1. InPbPdPt (Cmcm), (010) surface: PBEsol WF 3.9 eV
2. C<sub>2</sub>WZr (P6<sub>3</sub>/mmc), (10-10) surface: r2SCAN WF 3.9 eV
3. Hf3O (R-3c), (11-26) surface: r2SCAN WF 3.4 eV
4. CsPt<sub>4</sub>Si<sub>4</sub> (I4/m), (130) surface: r2SCAN WF 3.5 eV
5. AgMnS<sub>2</sub> (I-42d), (102) surface: r2SCAN WF 5.8 eV
6. Au<sub>6</sub>Ba<sub>5</sub> (Cmmm), (101) surface: r2SCAN WF 2.4 eV
7. Ge<sub>3</sub>RhRu<sub>2</sub> (P2<sub>1</sub>2<sub>1</sub>2<sub>1</sub>), (001) surface: r2SCAN WF 4.6 eV
8. Tc<sub>2</sub>V<sub>3</sub> (I4/mmm), (103) surface: r2SCAN WF 4.3 eV